{"formula": "Cu2MgIn2S5", "sg": "Cm", "xc": "DFT-r2SCAN", "rms displacement at 298 K (In, a) [Å]": 0.105, "rms displacement at 298 K (In, b) [Å]": 0.105, "rms displacement at 298 K (In, c) [Å]": 0.110, "rms displacement at 298 K (S, a) [Å]": 0.104, "rms displacement at 298 K (S, b) [Å]": 0.105, "rms displacement at 298 K (S, c) [Å]": 0.103}
{"formula": "aeschynite-type CrO₆WY", "xc": "r2SCAN+U", "rms displacement at 298 K (W, a) [Å]": 0.050, "rms displacement at 298 K (W, b) [Å]": 0.052, "rms displacement at 298 K (W, c) [Å]": 0.049, "rms displacement at 298 K (O, a) [Å]": 0.071, "rms displacement at 298 K (O, b) [Å]": 0.071, "rms displacement at 298 K (O, c) [Å]": 0.068}
{"formula": "CaP₂SrZn", "sg": "Cmc2₁, orthorhombic", "xc": "DFT-r2SCAN", "rms displacement at 298 K (Zn, a) [Å]": 0.087, "rms displacement at 298 K (Zn, b) [Å]": 0.101, "rms displacement at 298 K (Zn, c) [Å]": 0.115, "rms displacement at 298 K (P, a) [Å]": 0.080, "rms displacement at 298 K (P, b) [Å]": 0.087, "rms displacement at 298 K (P, c) [Å]": 0.100}
{"formula": "GdPS", "sg": "Pnma, orthorhombic", "xc": "DFT-r2SCAN", "rms displacement at 298 K (S, a) [Å]": 0.075, "rms displacement at 298 K (S, b) [Å]": 0.073, "rms displacement at 298 K (S, c) [Å]": 0.081}
{"formula": "CdMg₅S₆", "sg": "C2/m, monoclinic", "xc": "DFT-r2SCAN", "rms displacement at 298 K (Mg, a) [Å]": 0.097, "rms displacement at 298 K (Mg, b) [Å]": 0.097, "rms displacement at 298 K (Mg, c) [Å]": 0.098, "rms displacement at 298 K (Cd, a) [Å]": 0.094, "rms displacement at 298 K (Cd, b) [Å]": 0.093, "rms displacement at 298 K (Cd, c) [Å]": 0.094}
{"formula": "Rb3VO(CO3)(O2)2", "sg": "Cm", "xc": "DFT-r2SCAN", "rms displacement at 298 K (Rb, a) [Å]": 0.167, "rms displacement at 298 K (Rb, b) [Å]": 0.143, "rms displacement at 298 K (Rb, c) [Å]": 0.141, "rms displacement at 298 K (V, a) [Å]": 0.122, "rms displacement at 298 K (V, b) [Å]": 0.125, "rms displacement at 298 K (V, c) [Å]": 0.112}
{"formula": "alpha-aluminium hydride", "xc": "DFT-r2SCAN", "rms displacement at 298 K (Al, c) [Å]": 0.078, "rms displacement at 298 K (Al, perpendicular to c) [Å]": 0.082, "rms displacement at 298 K (H, c) [Å]": 0.151, "rms displacement at 298 K (H, perpendicular to c) [Å]": 0.147}
{"formula": "AlGaS₄Sr", "sg": "P4/nbm, tetragonal", "xc": "DFT-r2SCAN", "rms displacement at 298 K (Sr, c) [Å]": 0.134, "rms displacement at 298 K (Sr, perpendicular to c) [Å]": 0.105, "rms displacement at 298 K (Ga, c) [Å]": 0.075, "rms displacement at 298 K (Ga, perpendicular to c) [Å]": 0.110, "rms displacement at 298 K (Al, c) [Å]": 0.082, "rms displacement at 298 K (Al, perpendicular to c) [Å]": 0.102}
{"formula": "Mn₆O₁₁Sr", "sg": "Cmc2₁, orthorhombic", "xc": "r2SCAN+U", "rms displacement at 298 K (Sr, a) [Å]": 0.088, "rms displacement at 298 K (Sr, b) [Å]": 0.095, "rms displacement at 298 K (Sr, c) [Å]": 0.083, "rms displacement at 298 K (Mn, a) [Å]": 0.059, "rms displacement at 298 K (Mn, b) [Å]": 0.060, "rms displacement at 298 K (Mn, c) [Å]": 0.066}
{"formula": "K₃O₈SnTl₃", "sg": "R-3m, rhombohedral", "xc": "DFT-r2SCAN", "rms displacement at 298 K (K, c) [Å]": 0.100, "rms displacement at 298 K (K, perpendicular to c) [Å]": 0.133, "rms displacement at 298 K (Tl, c) [Å]": 0.103, "rms displacement at 298 K (Tl, perpendicular to c) [Å]": 0.071, "rms displacement at 298 K (Sn, c) [Å]": 0.081, "rms displacement at 298 K (Sn, perpendicular to c) [Å]": 0.067}
{"formula": "copper(II) selenite", "sg": "P2₁/c, monoclinic", "xc": "r2SCAN+rVV10", "rms displacement at 298 K (O, a) [Å]": 0.110, "rms displacement at 298 K (O, b) [Å]": 0.103, "rms displacement at 298 K (O, c) [Å]": 0.096}
{"formula": "Cs4Mn2PdF12", "sg": "I41/amd", "xc": "r2SCAN+U", "rms displacement at 298 K (F, c) [Å]": 0.158, "rms displacement at 298 K (F, perpendicular to c) [Å]": 0.144}
{"formula": "LaNb₃O₁₂Sr₃", "sg": "R3, rhombohedral", "xc": "DFT-r2SCAN", "rms displacement at 298 K (Sr, c) [Å]": 0.098, "rms displacement at 298 K (Sr, perpendicular to c) [Å]": 0.089, "rms displacement at 298 K (La, c) [Å]": 0.085, "rms displacement at 298 K (La, perpendicular to c) [Å]": 0.077, "rms displacement at 298 K (Nb, c) [Å]": 0.062, "rms displacement at 298 K (Nb, perpendicular to c) [Å]": 0.063}
{"formula": "Br₂GeSc₂", "sg": "R-3m, rhombohedral", "xc": "r2SCAN+rVV10", "rms displacement at 298 K (Sc, c) [Å]": 0.093, "rms displacement at 298 K (Sc, perpendicular to c) [Å]": 0.085, "rms displacement at 298 K (Ge, c) [Å]": 0.085, "rms displacement at 298 K (Ge, perpendicular to c) [Å]": 0.079, "rms displacement at 298 K (Br, c) [Å]": 0.097, "rms displacement at 298 K (Br, perpendicular to c) [Å]": 0.103}
{"formula": "CuAl2Cr3Se8", "sg": "R3m", "xc": "DFT-r2SCAN", "rms displacement at 298 K (Cu, c) [Å]": 0.105, "rms displacement at 298 K (Cu, perpendicular to c) [Å]": 0.105, "rms displacement at 298 K (Al, c) [Å]": 0.085, "rms displacement at 298 K (Al, perpendicular to c) [Å]": 0.091, "rms displacement at 298 K (Cr, c) [Å]": 0.079, "rms displacement at 298 K (Cr, perpendicular to c) [Å]": 0.079}
{"formula": "F₁₁PrZr₂", "sg": "Ibam, orthorhombic", "xc": "DFT-r2SCAN", "rms displacement at 298 K (F, a) [Å]": 0.118, "rms displacement at 298 K (F, b) [Å]": 0.131, "rms displacement at 298 K (F, c) [Å]": 0.157}
{"formula": "Br₉Nb₃Tl₂", "sg": "C2/m, monoclinic", "xc": "r2SCAN+rVV10", "rms displacement at 298 K (Br, a) [Å]": 0.148, "rms displacement at 298 K (Br, b) [Å]": 0.154, "rms displacement at 298 K (Br, c) [Å]": 0.146}
{"formula": "K₂O₆PV", "sg": "P2₁/c, monoclinic", "xc": "DFT-r2SCAN", "rms displacement at 298 K (P, a) [Å]": 0.117, "rms displacement at 298 K (P, b) [Å]": 0.105, "rms displacement at 298 K (P, c) [Å]": 0.112, "rms displacement at 298 K (O, a) [Å]": 0.146, "rms displacement at 298 K (O, b) [Å]": 0.154, "rms displacement at 298 K (O, c) [Å]": 0.145}
{"formula": "Ba2AlRuO6", "sg": "R-3m", "xc": "DFT-r2SCAN", "rms displacement at 298 K (O, c) [Å]": 0.078, "rms displacement at 298 K (O, perpendicular to c) [Å]": 0.079}
{"formula": "AgF₁₂Rh₂", "sg": "P-1, triclinic", "xc": "r2SCAN+rVV10", "rms displacement at 298 K (Ag, a) [Å]": 0.134, "rms displacement at 298 K (Ag, b) [Å]": 0.131, "rms displacement at 298 K (Ag, c) [Å]": 0.125, "rms displacement at 298 K (Rh, a) [Å]": 0.133, "rms displacement at 298 K (Rh, b) [Å]": 0.133, "rms displacement at 298 K (Rh, c) [Å]": 0.128}
{"formula": "fairfieldite (Ca₂Mn(PO₄)₂·2H₂O)", "xc": "r2SCAN+U", "rms displacement at 298 K (O, a) [Å]": 0.093, "rms displacement at 298 K (O, b) [Å]": 0.096, "rms displacement at 298 K (O, c) [Å]": 0.093}
{"formula": "Cl₄SSm₂", "sg": "C2/c, monoclinic", "xc": "DFT-r2SCAN", "rms displacement at 298 K (Cl, a) [Å]": 0.122, "rms displacement at 298 K (Cl, b) [Å]": 0.127, "rms displacement at 298 K (Cl, c) [Å]": 0.119}
{"formula": "CsF₆Ga₃O₆Se₂", "sg": "P6₃mc, hexagonal", "xc": "DFT-r2SCAN", "rms displacement at 298 K (Cs, c) [Å]": 0.161, "rms displacement at 298 K (Cs, perpendicular to c) [Å]": 0.144, "rms displacement at 298 K (Ga, c) [Å]": 0.102, "rms displacement at 298 K (Ga, perpendicular to c) [Å]": 0.080, "rms displacement at 298 K (Se, c) [Å]": 0.088, "rms displacement at 298 K (Se, perpendicular to c) [Å]": 0.094}
{"formula": "CuCrHfS4", "sg": "Imma", "xc": "DFT-r2SCAN", "rms displacement at 298 K (Hf, a) [Å]": 0.084, "rms displacement at 298 K (Hf, b) [Å]": 0.095, "rms displacement at 298 K (Hf, c) [Å]": 0.093, "rms displacement at 298 K (S, a) [Å]": 0.084, "rms displacement at 298 K (S, b) [Å]": 0.081, "rms displacement at 298 K (S, c) [Å]": 0.083}